Computed values

| Compound | Functional | Remark | Result |
|---|---|---|---|
| R-3m Sr2NBr(10-14) on P21/c Pb2O3(10-1) | r2SCAN+rVV10 with HSE06 band edges | - | valence band lineup (film measured from the substrate) 1.32 eV; conduction band lineup (film measured from the substrate) 2.21 eV |
| film of tetragonal BaMoO4(001) on tetragonal AgIn5Se8(001) | r2SCAN+rVV10 with HSE06 band edges | - | valence band lineup (film measured from the substrate) -2.05 eV; conduction band lineup (film measured from the substrate) 2.29 eV |
| film of rhombohedral CsICl2(11-20) on tetragonal HfSiO4(101) | r2SCAN+rVV10 with HSE06 band edges | - | valence band lineup (film measured from the substrate) 0.23 eV; conduction band lineup (film measured from the substrate) -3.86 eV |
| film of cubic CuI(100) on cubic InP(100), coincidence cell 2 | r2SCAN+rVV10 with HSE06 band edges | not checked against measurements | valence band lineup (film measured from the substrate) 0.66 eV; conduction band lineup (film measured from the substrate) 1.83 eV |
| P42/mmc PtS(101) on Aea2 Si2CN4(100) | r2SCAN+rVV10 with HSE06 band edges | - | valence band lineup (film measured from the substrate) 1.24 eV; conduction band lineup (film measured from the substrate) -2.96 eV |
| film of cubic RuTe2(100) on SiC(110) (F-43m) | r2SCAN+rVV10 with HSE06 band edges | - | valence band lineup (film measured from the substrate) 0.58 eV; conduction band lineup (film measured from the substrate) -0.95 eV |
| film of tetragonal SrCu2O2(100) on rhombohedral GeSb2Te4(0001) | r2SCAN+rVV10 with HSE06 band edges | - | valence band lineup (film measured from the substrate) -0.61 eV |
| film of rhombohedral NiTiO3(0001) on rhombohedral GeSb2Te4(0001) | r2SCAN+rVV10 with HSE06 band edges | - | valence band lineup (film measured from the substrate) -1.31 eV |
| F-43m InSb(100) on P42/mnm FeF2(001) | r2SCAN+rVV10 with HSE06 band edges | - | valence band lineup (film measured from the substrate) 1.20 eV; conduction band lineup (film measured from the substrate) -2.42 eV |
| R-3 ZnPtF6(01-12) on I4122 CdAs2(100) | r2SCAN+rVV10 with HSE06 band edges | - | valence band lineup (film measured from the substrate) -3.63 eV; conduction band lineup (film measured from the substrate) -0.27 eV |
| film of cubic Lu2O3(110) on cubic ZrO2(110) | r2SCAN+rVV10 with HSE06 band edges | - | valence band lineup (film measured from the substrate) -0.27 eV; conduction band lineup (film measured from the substrate) 0.45 eV |
| film of cubic ZrCoBi(100) on tetragonal PdS(001) | r2SCAN+rVV10 with HSE06 band edges | - | valence band lineup (film measured from the substrate) 0.23 eV; conduction band lineup (film measured from the substrate) 0.64 eV |
| film of orthorhombic SiS2(010) on monoclinic As2Te3(001) | r2SCAN+rVV10 with HSE06 band edges | - | valence band lineup (film measured from the substrate) -2.04 eV; conduction band lineup (film measured from the substrate) 1.17 eV |
| P63/mmc WSe2(0001) on F-43m LiAlGe(110) | r2SCAN+rVV10 with HSE06 band edges | - | valence band lineup (film measured from the substrate) -1.12 eV; conduction band lineup (film measured from the substrate) -0.03 eV |
| Fm-3m HfO2(111) on Pmc21 AlGaN2(010) [wurtzite (10-10)] | r2SCAN+rVV10 with HSE06 band edges | - | valence band lineup (film measured from the substrate) -1.21 eV; conduction band lineup (film measured from the substrate) -0.17 eV |
| film of orthorhombic BiNbO4(100) on rhombohedral RbHoSe2(10-14) | r2SCAN+rVV10 with HSE06 band edges | 4f levels left out | valence band lineup (film measured from the substrate) -2.54 eV; conduction band lineup (film measured from the substrate) -0.96 eV |
| film of orthorhombic CaSc2O4(100) on hexagonal MoTe2(0001) | r2SCAN+rVV10 with HSE06 band edges | - | valence band lineup (film measured from the substrate) -0.37 eV; conduction band lineup (film measured from the substrate) 3.62 eV |
| film of hexagonal Ba4Ta2O9(10-10) on orthorhombic LaLuO3(001) | r2SCAN+rVV10 with HSE06 band edges | - | valence band lineup (film measured from the substrate) 0.81 eV; conduction band lineup (film measured from the substrate) -0.14 eV |
| film of cubic InSb(110) on tetragonal HgCdTe2(100) [zincblende (110)], coincidence cell 2 | r2SCAN+rVV10 with dielectric-dependent hybrid r2SCAN band edges | not checked against measurements | valence band lineup (film measured from the substrate) 0.51 eV; conduction band lineup (film measured from the substrate) 0.08 eV |
| film of monoclinic As2Te3(001) on tetragonal PdSe(100) | r2SCAN+rVV10 with HSE06 band edges | - | valence band lineup (film measured from the substrate) 0.41 eV; conduction band lineup (film measured from the substrate) 0.17 eV |
| film of tetragonal MgF2(110) on monoclinic Nb2O5(100) | r2SCAN+rVV10 with HSE06 band edges | - | valence band lineup (film measured from the substrate) -2.08 eV; conduction band lineup (film measured from the substrate) 3.45 eV |
| film of SnSe(010) (Cmcm) on tetragonal CsN3(112) | r2SCAN+rVV10 with HSE06 band edges | - | valence band lineup (film measured from the substrate) 1.57 eV; conduction band lineup (film measured from the substrate) -3.34 eV |
| film of cubic BeTe(100) on tetragonal Ga2AsP(001) [zincblende (100)], coincidence cell 4 | r2SCAN+rVV10 | not checked against measurements | valence band lineup (film measured from the substrate) 0.37 eV; conduction band lineup (film measured from the substrate) 1.01 eV |
| C2/m As2Te3(001) on I222 Ag2BaSnSe4(010) | r2SCAN+rVV10 with HSE06 band edges | - | valence band lineup (film measured from the substrate) 0.07 eV; conduction band lineup (film measured from the substrate) -0.13 eV |